DFT results

Q: What does PBEsol give for rock salt GaN with Zn on 4.17% of the cation sites and Sn on 4.17% of the cation sites (stress-free, one quasi-random Ga44Zn2Sn2N48 cell) (remark: the same calculation in r2SCAN+rVV10 missed its lab check)?
A: The energy relative to the wurtzite-type (B4) structure is 820.0 meV per formula unit.

Task: estimate the DD-r²SCAN result for N on O's site in HfO2 in Pca21 (on the O site with 3 Hf neighbours at a mean 2.10 Å, net spin 1 μB at charge +2 and 0 μB at charge +1, in a metastable form at charge +2) (remark: such values missed their lab check).
Answer: vertical emission energy for radiative electron capture at charge state +2 3.44 eV, vertical photoionization energy for electron emission from charge state +1 6.34 eV, Eem for hole capture at q = +1 (vertical, if radiative) 0.54 eV and vertical photoionization energy for hole emission from charge state +2 3.43 eV

Task: estimate the r2SCAN result for a threefold-coordinated Si with a dangling bond and three Si neighbours near the interface of SiO2 with Si0.75Ge0.25(001) pseudomorphically strained to Si (0.8 Å into the Si0.75Ge0.25 from interface 2, total charge -1, reaction: Si-H → bare Si + H in a nearby bond) (remark: one path at one site in one model; the same calculation in HSE06 missed its lab check).
Answer: energy of the transition state relative to the neutral passivated site alone and an electron at the conduction edge of Si0.75Ge0.25 2.40 eV

Task: estimate the LC-ωPBE-D3(BJ)/SMD//B3LYP-D4 result for the aqueous cleavage of the Si-O bond of SiF3-OHf(OH)3 (a cluster model of a silicate of Hf) by acid hydrolysis with H3O⁺ (3 further explicit waters, etchant at 1 mol/L, associative path) (remark: this method missed its lab check; includes the metal's uptake of water; the metal may hold too few waters; forms with a further bridge, which can be much lower, were left out).
Answer: G_rel of the reactant complex (RC) at 25 °C, with the infinitely separated reactants set to zero -48.2 kJ mol⁻¹, relative Gibbs energy of TS1 (Si-O bond forming and H transfer, 25 °C, separated reactants taken as zero) -34.5 kJ mol⁻¹, G_rel of the 1st intermediate (adduct, T = 25 °C, referenced to separated reactants) -45.7 kJ mol⁻¹, ΔG‡ of TS2 (2 H transfers) measured from the separated reactants at 25 °C -7.2 kJ mol⁻¹, relative free energy at 25 °C of the adduct formed as the second intermediate, with the sum of the isolated reactants set to zero -31.1 kJ mol⁻¹ and ΔG(separated reactants → Si-O cleavage TS3) at 25 °C -9.5 kJ mol⁻¹

Q: What does PBEsol on r²SCAN geometries give for a substitutional potassium impurity at the silicon site (K_Si) in CoSi2 in Fm-3m (rich limits set by the pure elements or spontaneous vacancies, ignoring other compounds) (remark: not checked against measurements)?
A: The K impurity formation energy in the Co-rich limit, referenced to bulk K is 5.17 eV and the K impurity formation energy in the Si-rich limit, referenced to bulk K is 6.04 eV.

Task: estimate the HSE06 on r²SCAN geometries result for an O atom (bonded to 1 In and 3 Zn; 2.75 Å from the defect) at interstitial H (charge -1; as a hydroxyl; nearest metals Zn at 2.3 Å, Zn at 2.4 Å, Zn at 2.4 Å, In at 2.7 Å and Zn at 2.8 Å) in In-Zn-O in the amorphous phase (In:Zn at. ratio 1:3) (remark: such values missed their lab check; a learned potential made the glass; it may ionize in a larger cell; metals trap two of the electrons, and in HSE06 such forms are almost never as stable as charge +1; includes a lasting rearrangement of the glass).
Answer: ¹⁷O quadrupolar coupling constant C_Q -2.43 MHz

Task: estimate the HSE06 result for a substitutional rhenium impurity at the zinc site (Re_Zn) in ZnSe (with the pure elements as reservoirs) (remark: a hybrid suits this metal reservoir poorly; not checked against measurements).
Answer: formation energy with the Fermi level at midgap 4.28 eV, equilibrium charge state for a mid-gap Fermi level 1 e, defect formation energy at the valence band maximum (q = +2) 2.61 eV, defect formation energy at the valence band maximum (q = +1) 3.07 eV and defect formation energy at the valence band maximum (q = 0) 4.54 eV

Task: estimate the r²SCAN+rVV10 result for a bilayer of α-In2Se3-type In2Te3 (fourfold side down) with its upper layer shifted 5/12 of the cell's long diagonal from AbBcA AcCbA stacking (sites lettered from the bottom, anions in capitals, AbBcA BaAcB is at 1/3) (remark: not checked against measurements; rough, as the gap is nearly or fully closed; a layer's own planes slip at some shifts, so it may keep its form only by symmetry).
Answer: energy above the AbBcA BaAcB stacking 10.91 meV per unit cell, perpendicular distance between facing atomic planes of neighbouring layers 3.374 Å and ΔV (top vacuum − bottom vacuum) -1843.3 mV

Q: What does r²SCAN+rVV10 give for the V(001)/P4mm-KNbO3(001)/V(001) junction in short circuit (17 cation planes thick, ending in KO, bcc V strained to fit the film, started as one domain, polarity named as it started, at the interface that the polarization points away from) (remark: not checked against measurements; the electrode is strained by up to 5.8%; the film split into two opposed domains, so its polarization and field are only means)?
A: The number of contacts per unit area between film O and electrode V atoms is 6.3 per nm², the shortest O(film)–V(electrode) distance is 1.76 Å, the average O(film)–V(electrode) contact distance is 1.76 Å, the number of contacts per unit area between film K and electrode V atoms is 31.7 per nm², the shortest K(film)–V(electrode) distance is 2.74 Å and the average K(film)–V(electrode) contact distance is 3.39 Å.

Q: What does HSE06 give for Sb on Si's site near the interface of nitrided SiO2 on the polar faces of 4H-SiC (3.1 Å into the 4H-SiC from interface 1, the Si face, (0001), of 4H-SiC against nitrided SiO2) (remark: one site in one model; shallow levels aren't counted)?
A: The equilibrium charge state for EF = E_VBM of 4H-SiC is 1 e and the defect charge state with the Fermi level at the conduction band edge of 4H-SiC is -1 e.

Task: estimate the DD-RSH-CAM result for Li on Al's site in ScAl7N8 in Cm (an ordered alloy, on the 2a site with 4 N neighbours at a mean 1.91 Å) (remark: this charge state isn't settled).
Answer: shortest Li–N bond length, q = +4 1.94 Å, displacement of Li from the lattice site in charge state +4 0.60 Å, shortest Li–N bond length, q = +3 1.87 Å, displacement of Li from the lattice site in charge state +3 0.82 Å, shortest Li–N bond length, q = +2 1.90 Å and displacement of Li from the lattice site in charge state +2 0.69 Å

Task: estimate the BEEF-vdW on rescaled rev-vdW-DF2 geometries result for N diffusion into the Al-terminated RuAl(100) surface (the most weakly bound atom of an adsorbed layer of 9.8 N atoms/nm² (7 per cell), with the others left on the surface, from its most stable site up to 2.15 Å deep to that 2.15 to 4.3 Å deep) (remark: not checked against measurements; the saddle leads to a state with another adatom moved; not the effective barrier, as the route passes a lower minimum that would trap the atom).
Answer: energy of the saddle point relative to the starting site, without zero-point energy 1.72 eV

Task: estimate the HSE06 result for a substitutional tungsten impurity at the carbon site (W_C) in Si2CN4 in Aea2 (with the pure elements as reservoirs) (remark: a hybrid suits this metal reservoir poorly; not checked against measurements).
Answer: defect formation energy at the valence band maximum (q = -2) 10.42 eV, defect formation energy at the valence band maximum (q = -3) 15.50 eV and defect formation energy at the valence band maximum (q = -4) 21.18 eV

Task: estimate the ωB97M-V/SMD//B3LYP-D4 result for H2F3⁻-induced splitting of the Si–O bond in the borosilicate glass model Si(OH)3-OB(OH)2 under aqueous conditions (3 further explicit waters, etchant at 1 mol/L, associative path) (remark: this method missed its lab check).
Answer: G_rel of the reactant complex (RC) at 25 °C, with the infinitely separated reactants set to zero 5.4 kJ mol⁻¹, G(TS1) − G(separated reactants) for Si–F formation at 25 °C 34.3 kJ mol⁻¹, relative Gibbs energy of the intermediate adduct (25 °C, separated reactants taken as zero) 20.5 kJ mol⁻¹, free energy of the second transition state (Si–O bond breaking and 2 hydrogen transfers) with respect to the isolated reactants at 25 °C 29.5 kJ mol⁻¹ and Gibbs free energy of the product complex relative to the separated reactants at 25 °C -13.3 kJ mol⁻¹

Task: estimate the HSE06-D3(BJ)//r²SCAN+rVV10 result for the reaction HfI* + F* + SiI4(g) → HfI2* + SiFI3(g) at a top Hf atom (originally bonded to 6 F) on amorphous HfOF2 (1.39 nm² cell) (remark: not checked against measurements; a state may be metastable; one site of one small amorphous model).
Answer: ligand uptake energy (negative = exothermic) -0.20 eV

Task: estimate the DD-PBE0 on HSE06 geometries result for a fluorine interstitial defect complexed with a substitutional tungsten impurity at the indium site (F_i–W_In) in InGaZnO4 in P2/m (Ga and Zn ordered in rows, charge +1, spin 1/2, on the In site with 6 O at a mean 2.19 Å, about Cs symmetry, nucleus: Ga with 5 O at 1.86 to 2.09 Å, 3.64 Å from the atom with the most spin) (remark: sensitive to the k-mesh).
Answer: CQ(⁶⁹Ga) 23.3 MHz and spin density integrated over the atom's Voronoi cell 0.001 electrons